Task: estimate the RPA@PBEsol result for Al4FeRh2 [I4/mmm, #139] (remark: doubtful: it includes the strain energy of another functional's geometry).
Answer: energy of formation -0.67 eV/atom

Q: What does MACE-MPA-0 (machine-learned potential) give for NaSe2Tb [R-3m, #166] ((11-20) plane strained biaxially by -1.5%)?
A: The volume is 25.8 Å³/atom.

Task: estimate the PBEsol result for Li9NTe3 [Pm-3m, #221].
Answer: bulk modulus 37 GPa

Task: estimate the TASK result for InNa4S8ScY2 [C2/m, #12] ((100) plane strained biaxially by +3%).
Answer: median energy of the optical transitions 7.377 eV